DFT results

With DFT (r2SCAN), we obtain for rhombohedral TiZnLu2O6 in R-3 a calculated minimum direct band gap of 3.531 eV. With MS-PBEl, we obtain for tetragonal ZnLiAsO4 in I-4 a formation energy per atom of -1.5 eV per atom. With rVV10, we obtain for monoclinic PbLi2GeTeS2Se in Cm (remark: doubtful) a hole eff. mass (directional harmonic avg.) of 0.723 mₑ. With hybrid DFT (HSE06), we obtain for monoclinic GaIn3P3As in Cm (under biaxial strain of +1.2% in the (001) plane) a volume per atom of 25 Å3/atom.